Simulation summary

According to r²SCAN on rescaled RPBE geometries, Ni (Fm-3m) (ferromagnetic) (remark: this functional tends to overestimate metals' moments) has a net magnetization of 0.7 μB per atom. Experimentally, it has a saturation moment per atom of 0.6 μB (bulk).